{"compound": "Br-terminated Si(100)-(2×1) (one Br per dimer atom)", "system": "etch step (*Si)2SiBr2 + H2O(g) → (*Si)SiBr2(OH) + *SiH (H2O breaking the Si-Si back bond; once the site has reacted with 1 Br2), 1.18 nm² cell", "method": "HSE06-D3(BJ)//r2SCAN+rVV10", "remark": "not checked against measurements; includes the strain of a crowded layer; one ligand starts as a bridge to another atom", "E_ads of the reactant (negative if bound) [eV]": -0.21, "reaction energy E_rxn of product formation at the best site located, referenced to infinitely separated reactants [eV]": -1.41}
{"compound": "α-cristobalite SiO₂(101) with a single-silanol surface concentration of 4.9 × 10¹⁴ cm⁻²", "system": "reaction O-Ta(NtBu)(NMe2)2* + NH3 → O-Ta(NtBu)(NH2)(NMe2)* + HNMe2 (co-reactant's ligand exchange; following O-H* + Ta(NtBu)(NMe2)3 → O-Ta(NtBu)(NMe2)2* + HNMe2; the grafted Ta is bonded to one O of the surface), 1.63 nm² cell", "method": "RPBE//r2SCAN+rVV10", "remark": "not checked against measurements", "E_ads before reaction (negative = bound) [eV]": 0.04, "reaction energy after byproduct desorption, relative to the separated reactants [eV]": -0.14, "reaction energy ΔE at the best site sampled, with reactants and products at infinite separation [eV]": -0.14, "ΔE_rxn from separated reactants to products still adsorbed on the surface [eV]": 0.43, "ΔE_des (gaseous product) [eV]": -0.57}
{"compound": "clean (111) surface of Cu₂O", "system": "etch step COF2(g) → COF (on 1 Cu and 1 O) + F (on 2 Cu), with the surface's Cu-Cu formed, and Cu-Cu, Cu-Cu, Cu-O and Cu-O parted (COF2 breaking its C-F bond), 1.24 nm² cell", "method": "rev-vdW-DF2//r2SCAN+rVV10", "remark": "not checked against measurements; the adsorbed state is a chemically bound adduct; the path starts from an adduct; the reference surface relaxed to a lower form; the surface is metastable, as it has a lower form", "reactant adsorption energy before reaction (negative means binding) [eV]": -0.58}
{"compound": "H-terminated InN(0001)", "system": "reaction Ga(CH3)3(g) + H* → Ga(CH3)2* + CH4(g) (exchange with a surface group; the molecule's C atom bonds to the surface group's H atom, and the rest of the molecule stays on the surface) at a surface In atom, H on three top atoms in four, 1.30 nm² cell", "method": "HSE06-D3(BJ)//r2SCAN+rVV10", "remark": "not checked against measurements", "reactant adsorption energy (negative if bound) [eV]": -1.16, "net reaction energy including product desorption, from separated reactants to separated products [eV]": -1.69, "reaction energy to the adsorbed product state, referenced to the separated reactants, before desorption [eV]": -1.84, "energy required to desorb the gaseous product [eV]": 0.15}
{"compound": "diamond(001)-2×1 with H on all other surface sites", "system": "reaction H(g) + SiH3* → SiH2* + H2(g) (abstraction by a radical) at a surface C atom, a neighbouring C bears H, 1.01 nm² cell", "method": "HSE06-D3(BJ)//r2SCAN+rVV10", "remark": "not checked against measurements", "reactant adsorption energy (negative if bound) [eV]": 0.00, "net reaction energy including product desorption, from separated reactants to separated products [eV]": -0.60, "reaction energy to the adsorbed product state, referenced to the separated reactants, before desorption [eV]": -0.67, "energy required to desorb the gaseous product [eV]": 0.07}
{"compound": "ScF₃(100) (5-fold-coordinated site)", "system": "ligand transfer F* + SiBr4 → Br* + SiFBr3, which hands Br to a top Sc atom (originally bonded to 5 F), 1.62 nm² cell", "method": "rev-vdW-DF2//r2SCAN+rVV10", "remark": "not checked against measurements", "reactant adsorption energy before reaction (negative means binding) [eV]": -0.41, "reaction energy ΔE = E(separated products) − E(separated reactants) [eV]": -0.40, "reaction energy to the adsorbed products, referenced to the separated reactants, excluding desorption [eV]": -0.64, "E_des(product) [eV]": 0.24}
{"compound": "β-Si₃N₄(0001) with NH₂ at 6.0 × 10¹⁴ cm⁻² and NH at 6.0 × 10¹⁴ cm⁻²", "system": "reaction N-Ta(NH2)(NMe2)3* + NH3 → N-Ta(NH2)2(NMe2)2* + HNMe2 (co-reactant's ligand exchange; following N-H* + Ta(NMe2)5 → N-Ta(NMe2)4* + HNMe2 and then N-Ta(NMe2)4* + NH3 → N-Ta(NH2)(NMe2)3* + HNMe2; the grafted Ta is bonded to one NH of the surface), 1.50 nm² cell", "method": "rev-vdW-DF2//r2SCAN+rVV10", "remark": "not checked against measurements", "E_ads before reaction (negative = bound) [eV]": -0.38, "reaction energy after byproduct desorption, relative to the separated reactants [eV]": 0.04, "reaction energy ΔE at the best site sampled, with reactants and products at infinite separation [eV]": -0.07, "ΔE_rxn from separated reactants to products still adsorbed on the surface [eV]": 0.07, "ΔE_des (gaseous product) [eV]": -0.03}
{"compound": "bare GaP(110)", "system": "reaction Sb(CH3)3(g) → Sb(CH3)2* + CH3* (dissociative adsorption; Sb(CH3)2 goes to the P atom and CH3 to the Ga atom) at two bonded surface atoms (bare Ga and bare P), 1.25 nm² cell", "method": "HSE06-D3(BJ)//r2SCAN+rVV10", "remark": "not checked against measurements", "E_ads before reaction (negative = bound) [eV]": -1.48, "product energy relative to the isolated reactants [eV]": -1.82}
{"compound": "slab of Ge(110) whose top-layer atoms are each capped with one H", "system": "etch step F2(g) → 2 F (together on the site's own Ge), with the surface's Ge-Ge (the named bond) and Ge-F parted, and Ge-F formed (the first reaction of F2 near the Ge-Ge back bond of (*Ge)(*GeH)2GeF), 1.36 nm² cell", "method": "HSE06-D3(BJ)//r2SCAN+rVV10", "remark": "not checked against measurements; its electronic state is in doubt", "E_ads of the reactant (negative if bound) [eV]": -0.01}
{"compound": "AlN(101̄0) slab, otherwise clean", "system": "reaction N2H4(g) + H* → N2H3* + H2(g) (exchange with a surface group; the molecule's H atom bonds to the surface group's H atom, and the rest of the molecule stays on the surface) at a surface Al atom, 1.23 nm² cell", "method": "RPBE//r2SCAN+rVV10", "remark": "not checked against measurements", "E_ads before reaction (negative = bound) [eV]": -1.87, "reaction energy after byproduct desorption, relative to the separated reactants [eV]": -0.56, "ΔE_rxn from separated reactants to products still adsorbed on the surface [eV]": -0.59, "ΔE_des (gaseous product) [eV]": 0.03}
{"compound": "clean GaN (101̄0)", "system": "reaction NH2N(CH3)2(g) → NH2* + N(CH3)2* (dissociative adsorption; NH2 goes to the N atom and N(CH3)2 to the Ga atom) at two bonded surface atoms (bare Ga and bare N), 1.32 nm² cell", "method": "r2SCAN+rVV10", "remark": "not checked against measurements", "reactant adsorption energy (negative if bound) [eV]": -2.32, "reaction energy ΔE, separated reactants → product [eV]": -2.19}
{"compound": "otherwise clean GaSb(110)", "system": "reaction AsH3(g) + Cl* → AsH2* + HCl(g) (exchange with a surface group; the molecule's H atom bonds to the surface group's Cl atom, and the rest of the molecule stays on the surface) at a surface Ga atom, a neighbouring Sb bears H, 1.58 nm² cell", "method": "ωB97M-V//r2SCAN+rVV10", "remark": "not checked against measurements", "reactant adsorption energy (negative if bound) [eV]": -0.84, "net reaction energy including product desorption, from separated reactants to separated products [eV]": 0.54, "reaction energy to the adsorbed product state, referenced to the separated reactants, before desorption [eV]": 0.06, "energy required to desorb the gaseous product [eV]": 0.48}
{"compound": "bixbyite-phase In₂O₃(111) with a hydroxyl coverage of 3.4 bridging OH per nm²", "system": "reaction O-H* + SiCl4 → O-SiCl3* + HCl (first ligand exchange), 1.78 nm² cell", "method": "rev-vdW-DF2//r2SCAN+rVV10", "remark": "not checked against measurements; includes a rearrangement of the surface", "E_ads before reaction (negative = bound) [eV]": -1.23}
{"compound": "bare β-Ga₂O₃(010) slab", "system": "etch step CHF3(g) → CF2 (near the surface, with no covalent bond to it) + F (on 2 Ga) + H (on 1 O) (CHF3 breaking its C-F bond), 1.37 nm² cell", "method": "RPBE//r2SCAN+rVV10", "remark": "not checked against measurements; the surface is metastable, as it has a lower form", "E_ads of the reactant (negative if bound) [eV]": 0.00, "ΔE (separated reactants → product) [eV]": 0.46}
{"compound": "otherwise clean GaAs(001)-c(4×4)α", "system": "reaction H2(g) + Cl* → H* + HCl(g) (exchange with a surface group; the molecule's H atom bonds to the surface group's Cl atom, and the rest of the molecule stays on the surface) at a surface Ga atom, a neighbouring As bears H, the dimer is the middle one of its block, 1.28 nm² cell", "method": "r2SCAN+rVV10", "remark": "not checked against measurements", "reactant adsorption energy (negative if bound) [eV]": -0.09, "net reaction energy including product desorption, from separated reactants to separated products [eV]": 1.05, "reaction energy to the adsorbed product state, referenced to the separated reactants, before desorption [eV]": 0.89, "energy required to desorb the gaseous product [eV]": 0.16}
{"compound": "(0001)-oriented α-Al₂O₃ with a hydroxylated surface, 15.3 bridge-bonded OH per nm²", "system": "reaction O-H* + V(NMe2)4 → O-V(NMe2)3* + HNMe2 (first ligand exchange), 1.37 nm² cell", "method": "HSE06-D3(BJ)//r2SCAN+rVV10", "remark": "not checked against measurements", "reactant adsorption energy (negative if bound) [eV]": -0.89, "net reaction energy including product desorption, from separated reactants to separated products [eV]": -0.97, "overall reaction energy at the best site found, separated reactants to separated products [eV]": -1.07, "reaction energy to the adsorbed product state, referenced to the separated reactants, before desorption [eV]": -1.54, "energy required to desorb the gaseous product [eV]": 0.58}